Calculated properties

ωB97M-V//PBE0-D3(BJ) predicts that the gas-phase reaction Ni(vtms)(CO)3 → Ni(CO)3 + SiMe3(vinyl) (vtms: vinyltrimethylsilane) (remark: this method missed its lab check; unsure, as CCSD(T) disagrees) has a BDE_298 of 72.1 kJ mol⁻¹, a Gibbs free energy of reaction at 298 K and 1 bar of 19 kJ mol⁻¹, a Gibbs free energy of reaction at 500 K and 1 bar of -20 kJ mol⁻¹ and a Gibbs free energy of reaction at 700 K and 1 bar of -58 kJ mol⁻¹.

r2SCAN-D4//PBE0-D3(BJ) gives the gas-phase reaction Sn(SiMe3)4 → Sn(SiMe3)3 + SiMe3 a BDE_298 of 257.7 kJ mol⁻¹.

PBE0-D3(BJ) predicts that the gas-phase reaction Ti(C5Me5)(NH2)3 → Ti(C5Me5)(NH2)2 + NH2 (remark: not checked against measurements) has a BDE_298 of 311.1 kJ mol⁻¹ and a ΔS of reaction at T = 298 K and p = 1 bar of 171 J/(mol K).

r2SCAN-D4//PBE0-D3(BJ) predicts that the gas-phase reaction Zr(NCO)4 → Zr(NCO)3 + NCO (remark: not checked against measurements) has a BDE_298 of 490.0 kJ mol⁻¹.